Calculated properties

Ca2AlTiO6 in P21/c | r2SCAN | magnetisation 0.11 T | spin polarisation at Fermi level -99 %